Computed values

* complexation equilibrium [Pt(OH)₄(H₂O)₂] + H⁺ + Cl⁻ ⇌ [PtCl(OH)₃(H₂O)₂] + H₂O in aqueous medium: PBE0-D3(BJ)/SMD//B3LYP-D4 with no outer waters and a literature proton hydration energy (remark: not checked against measurements, and ωB97M-V/SMD's mean absolute error on binding constants is 8.1 log units) log Keq at 25 °C 16.2
* gas-phase reaction IrCp(CO)(N2) → IrCp(N2) + CO: PBE0-D3(BJ) (remark: not checked against measurements) bond dissociation enthalpy (BDE) at 298 K 281.0 kJ mol⁻¹, entropy change of the reaction at 298 K and 1 bar 162 J/(mol K)
* adsorbate-free Mo (110) facet, C atom (bonded to 3 H and N; one of 8 alike) of intact adsorbed Ti(NMe2)4, adsorbed at a surface density of 0.89 × 10¹⁴ per cm²: PBEsol ΔSCF on r2SCAN+rVV10 geometries (remark: its lab check passed, but had no case like this; the hole is probably overscreened in this small cell; a charge-transfer final state, so the main line may lie higher) C 1s XPS peak position on a Fermi-referenced binding-energy scale calibrated with one measured line 286.18 eV
* the reaction CHNH* → HCN* + H* on Ir(111): RPBE//rev-vdW-DF2 reaction barrier measured from the adsorbed reactant 1.46 eV
* the aqueous cleavage of the P-O bond of PO(OH)2-OPO(OH)2 (a cluster model of phosphosilicate glass) by acid hydrolysis with H3O⁺, 3 further explicit waters, etchant at 1 mol/L, associative path: PBE0-D3(BJ)/SMD//B3LYP-D4 (remark: this method missed its lab check; probably too high, as the hydronium must stay beside the bond) activation free energy at 25 °C (largest rise from the reactants or any earlier minimum) 89.9 kJ mol⁻¹, log10 of the reaction rate per bond in 1/s from the Eyring equation at 25 °C with 1 M etchant -3.0
* gas-phase dissociation RhCp(C2H4)(CO) → Rh(C2H4)(CO) + Cp: ωB97M-V//ωB97X-D3(BJ) (remark: not checked against measurements) BDE(0 K) 3.51 eV
* rutile SnO₂ (space group P4₂/mnm, #136), Mg-for-Sn substitution, charge 0, spin 1, about C2v symmetry, nucleus: Sn with 6 O at 1.99 to 2.18 Å, 2.18 Å from the atom with the most spin, mean of 2 alike: HSE (remark: the isotropic part lacks core polarization) smallest-magnitude ¹¹⁹Sn A-tensor principal component 50.4 MHz, ¹¹⁹Sn hyperfine A-tensor eigenvalue with the second-largest absolute value 53.3 MHz, largest-magnitude principal value of the ¹¹⁹Sn hyperfine tensor 60.9 MHz
* amorphous In-Ga-Zn-O (In:Ga:Zn = 1:3:6), Ga atom (with a share of the trapped electrons; neighbours O at 1.80, 1.81 and 1.83 Å; nearest metal Zn at 3.08 Å; 2.48 Å from the defect) at an O vacancy (charge 0; the missing O was bonded to 1 Ga and 3 Zn; nearest metals Zn at 1.4 Å, Zn at 1.6 Å, Zn at 2.0 Å, Ga at 2.5 Å and Zn at 2.9 Å): HSE06 ΔSCF on r2SCAN geometries (remark: not checked against measurements; a learned potential made the glass) Ga 2p chemical shift in binding energy, referenced to the average of all Ga sites in the defect-free film 0.78 eV
* full-Heusler GaNbNi₂, r2SCAN-optimized geometry: r2SCAN + spin-orbit coupling + Boltzmann transport with a constant mean free path (remark: the same calculation in r2SCAN missed its lab check; the lattice has imaginary phonons at 295 K in one or more functionals) Hall carrier concentration nH at 295 K (from the magnitude of the mean RH) 2.07 ×10²² cm⁻³, Hall-effect mobility at 295 K per nm of carrier mean free path 2.40 cm²/Vs
* Au boundary self-diffusion along the Σ5 (310)[001] symmetrical tilt GB in fcc Au: RPBE (remark: the same calculation in r2SCAN missed its lab check) V_Au migration barrier along [001] 0.21 eV, migration energy of the Au self-interstitial atom (SIA) in the [001] direction 0.23 eV, migration energy of the Au self-interstitial atom (SIA) in the [13̄0] direction 0.23 eV
* decomposition of adsorbed Mo(NH)(OH)Cl₂ to adsorbed Mo(NH)Cl₂ and OH over the Mo/N-terminated (001) surface of β-Mo₂N: optB88-vdW//rev-vdW-DF2 (remark: this method puts whole depositions too far uphill; the program warned about an electronic state) energy change of the surface reaction, each species adsorbed on its own 0.80 eV
* an isolated pair of neutral Si and Xe atoms, lowest electronic state found, positive if the Xe end is positive: scalar-relativistic r2SCAN electric dipole moment at an internuclear distance of 1.2 Å 3.55 D, electric dipole moment at an internuclear distance of 1.3 Å 3.53 D, electric dipole moment at an internuclear distance of 1.4 Å 3.65 D, electric dipole moment at an internuclear distance of 1.5 Å 3.83 D, electric dipole moment at an internuclear distance of 1.6 Å 3.98 D, electric dipole moment at an internuclear distance of 1.8 Å 4.11 D
* hydrogenated amorphous silicon carbonitride (SiCN:H) with 21% H (modelled as Si46N32C26H28), reaction Si-H + H2O → Si-OH + H2 of one molecule with one Si-H bond, at one 1.46 Å bond picked as typical, with the attacked Si bonded to 1 H and 3 N, and the leaving H to 1 Si, in the product: r2SCAN+rVV10 (remark: the glass is a bond-switching model) Bader charge on Si at the site of attack 3.12 e, net atomic charge of the molecule's O from Bader analysis -1.49 e
* amorphous In-Ga-Zn-O (In:Ga:Zn = 3:1:1), O atom (bonded to 2 In, 1 Ga and 1 Zn; 2.50 Å from the defect) at an O vacancy holding one H (charge -1; as H on metal; the missing O was bonded to 2 In and 2 Zn; nearest metals Zn at 2.0 Å, In at 2.3 Å, In at 2.4 Å, Ga at 2.5 Å and Zn at 2.6 Å): HSE06 on r2SCAN geometries (remark: such values missed their lab check; a learned potential made the glass; it may ionize in a larger cell; metals trap two of the electrons, and in HSE06 such forms are almost never as stable as charge +1; the sign means little, as η is near 1) ¹⁷O quadrupolar coupling constant C_Q -3.76 MHz
* amorphous SiBCN with 8% H (modelled as Si28B24N54C8H10), one Ar atom, at one cell's lowest site, centred 3.02 Å from the nearest atom of the undisturbed glass, closest contact Ar to H 3.02 Å: r2SCAN on r2SCAN+rVV10 geometries (remark: not checked against measurements; the glass is a bond-switching model) energy of solution from the gas phase (negative if energetically favourable) -0.11 eV
* W (space group Im-3m), interstitial C, most stable site, C next to 6 W: r²SCAN Bader charge on C -1.65 e, Bader atomic volume of carbon 8.7 Å^3
* cubic HfN (space group Fm3̄m, #225), random distribution of hafnium vacancies, concentration 6% on the hafnium sublattice, 2.9 per 100 sites overall: GGA-PBEsol density of states at the Fermi level 0.27 states/(eV atom)
* V_O–F complex near the a-Al₂O₃/a-InGaZnO₄ interface, a-InGaZnO₄ side of interface 1, d = 1.5 Å: HSE (remark: one site in one model; a nearby site is lower; a lower state of another sort isn't counted; a lower structure may be missing; not checked against measurements) detachment energy of fluorine as a free atom when the Fermi level lies at the valence band edge of amorphous InGaZnO₄ 2.96 eV, energy released on binding a free F atom, with the Fermi level at mid-gap of amorphous InGaZnO₄ 4.27 eV, fluorine binding energy (positive when bound, relative to the free atom) for EF at the bottom of the conduction band of amorphous InGaZnO₄ 5.58 eV
* amorphous In-Ga-Zn-O (In:Ga:Zn = 3:1:2), O atom (bonded to 2 In and 2 Ga; 3.38 Å from the defect) at an O vacancy (charge 0; the missing O was bonded to 1 In, 1 Ga and 2 Zn; nearest metals In at 1.4 Å, Zn at 1.8 Å, Zn at 2.6 Å, Ga at 3.0 Å and Ga at 3.6 Å): r²SCAN (remark: not checked against measurements; a learned potential made the glass; with the core hole its sign may differ) initial-state O 1s core-level binding energy shift relative to the O average in the defect-free film 0.01 eV, initial-state ΔBE(O 1s) vs. the same atom without the defect -0.18 eV
* vitreous SiO₂, reaction Si-O + CH3OH → Si-OCH3 + H-O of one molecule with one Si-O bond, one bond selected for low ETS, r = 1.63 Å, CN(attacked Si) = 4 O, CN(leaving O) = 2 Si, θ(Si–O–Si) = 125°: r2SCAN on r2SCAN+rVV10 geometries (remark: the same calculation in r2SCAN+rVV10 missed its lab check on reaction energies; a learned potential made the glass) net reaction energy E_rxn (reference: molecule in vacuum and empty glass matrix, negative values favorable) -0.40 eV
* thermal ALD of CoAl on Al/Co-terminated CoAl(110) from Co(CO)3(NO), then Al(CH3)3, doses: 10 Pa for 2 s then 100 Pa for 10 s, with 5 s purges: a mean-field microkinetic model on r2SCAN+rVV10//rev-vdW-DF2 (worse than guessing on published processes) (remark: this model missed its lab check; growth from the precursor alone may be false; the model has no sink for the precursor's carbon, so any that stays limits growth; saturation is unsure, as dense layers rebuild the surface; the slab's lower magnetic state isn't used; no growth of CoAl, with solid C favoured; that may be false, as this functional puts deposition too far uphill) net Al atom uptake per ALD cycle at 200 °C 0.00 atoms/nm², net Co atom uptake per ALD cycle at 200 °C 0.00 atoms/nm²
* the gas-phase reaction CH2CHCCH → CH2CCCH + H: ωB97M-V//PBE0-D3(BJ) enthalpy of reaction at 298 K 417.7 kJ mol⁻¹
* gas-phase reaction MoCl3(NMe2)2 → MoCl2(NMe2)2 + Cl: a collision-limit estimate on ωB97M(2)//PBE0-D3(BJ) (remark: not checked against measurements; a ground state's spin is unsure) upper bound on log10(k∞/s⁻¹) at 200 °C -14.2, upper bound on log10(k∞/s⁻¹) at 300 °C -8.9, upper bound on log10(k∞/s⁻¹) at 400 °C -5.2
* wurtzite GaN, stress-free, uniform polarization reversal through the layered hexagonal structure: r2SCAN+rVV10 (remark: not checked against measurements) ferroelectric switching barrier 490.2 meV per formula unit
* S + Te system (two neutral atoms in free space), lowest-energy state found, with respect to the isolated atoms: scalar-relativistic MP2 (remark: not checked against measurements) interaction potential at an internuclear distance of 0.45 Å 2036.8 eV, interaction potential at an internuclear distance of 0.5 Å 1523.7 eV, interaction potential at an internuclear distance of 0.6 Å 908.4 eV, interaction potential at an internuclear distance of 0.7 Å 544.5 eV, interaction potential at an internuclear distance of 0.8 Å 334.9 eV, interaction potential at an internuclear distance of 0.9 Å 215.2 eV
* polar orthorhombic (Pca21) Hf₀.₅Zr₀.₅O₂ with Al on 6.25% of the cation sites and compensating vacancies on 1.56% of the O sites, ε = -2% (biaxial), (001) film, Hf₁₅Zr₁₅Al₂O₆₃ SQS supercell, uniform P reversal, spacer and polar layers trading places: HSE06 on r2SCAN+rVV10 geometries computed band gap (at the transition state) 5.15 eV
* β-phase Si₃N₄(0001) with surface group densities of 6.0 nm⁻² (NH₂) and 6.0 nm⁻² (NH), reaction N-H* + Ti(OiPr)4 → N-Ti(OiPr)3* + iPrOH (first ligand exchange), surface cell area 1.50 nm²: ωB97M-V//r2SCAN+rVV10 (remark: not checked against measurements) pre-reaction adsorption energy, negative when bound -1.15 eV, E(separated products) − E(separated reactants) -0.05 eV, reaction energy from separated reactants to separated products, best site found -0.16 eV, reaction energy ΔE, separated reactants → adsorbed products (before desorption) -0.65 eV, desorption energy of the gaseous product 0.60 eV
* wurtzite Al₀.₆₇Sc₀.₃₃N containing 8.33 at.% lutetium relative to total cations, stress-free, Al₂₈Sc₁₆Lu₄N₄₈ SQS supercell, one configuration: r2SCAN+rVV10 average Born effective charge of Al perpendicular to the c axis 2.67 e, mean Born effective charge of aluminum parallel to the c axis 2.76 e, average Born effective charge of Sc perpendicular to the c axis 3.02 e, mean Born effective charge of scandium parallel to the c axis 3.27 e, average Born effective charge of Lu perpendicular to the c axis 2.84 e, mean Born effective charge of lutetium parallel to the c axis 3.16 e
* amorphous In-Ga-Zn-O (In:Ga:Zn = 4:2:3), Ga atom (bonded to 4 O at 1.84 to 1.90 Å) (the higher in coupling of 2 such), defect-free, melt-quenched sample 1: r²SCAN (remark: such values missed their lab check; a learned potential made the glass) C_Q(⁷¹Ga) -12.9 MHz, quadrupolar asymmetry 0.46
* splitting of the cyclic adsorbate CH₂CHCHCHCHCH into adsorbed C₆H₆ and one hydrogen adatom on the (0001) face of ruthenium: rev-vdW-DF2 (remark: this method missed its lab check) reaction barrier measured from the adsorbed reactant 0.47 eV
* silicon (space group Fd-3m) substitutionally doped with carbon to 7.7×10²⁰ atoms/cm³ (1.56 atomic percent), periodic dopants in the neutral charge state, lattice vectors of the r2SCAN-relaxed undoped host, spin-orbit effects omitted: HSE06 on r2SCAN geometries (remark: not checked against measurements) folding-corrected conduction band slope dE/dk relative to the undoped band's, at the energy one electron per dopant would fill up to 0.96, fraction of spectral weight remaining in the unfolded conduction band at the one-electron-per-dopant filling level 90 %, C-projected weight of the conduction band at the EF expected for one electron per dopant 2.3 %, replaced-atom character of the undoped conduction band at the energy corresponding to a filling of one electron per dopant 1.6 %
* (111)-oriented polar orthorhombic ZrO₂ (space group Pca2_1) between short-circuited molybdenum-terminated MoN(0001) electrodes, 6 cation layers, mismatch taken up by straining the NiAs-type MoN, abrupt interfaces, no domain walls, P = 0 taken at cubic fluorite: r2SCAN+rVV10 (remark: not checked against measurements; the film became distorted at an interface) P⊥(mid-film)/P⊥(bulk) 90 %